PdIn in Pm-3m was studied in mTASK, where its electronic DOS in a window of about ±0.4 eV centered on the Fermi energy equals 0.290 states/eV per atom.
Within N12, a neutral vacant nickel site in Zr₄CoNi in I422 (24-atom supercell) is found to have an electronic DOS in a window of about ±0.4 eV centered on the Fermi energy of 1.317 states/eV per atom.
Within r2SCAN meta-GGA, a neutral tin-on-calcium antisite defect in CaZn₂Sn₂ in P4/nmm (30-atom supercell) is found to have an electronic DOS in a window of about ±0.4 eV centered on the Fermi energy of 0.243 states/eV per atom.
Hf substituting for Ti (next to 4 Co, 6 Ti and 4 W) in Ti4WCo3 in P4/mmm (1 in 16) was studied in r2SCAN meta-GGA, where its electronic DOS in a window of about ±0.4 eV centered on the Fermi energy equals 0.964 states/eV per atom.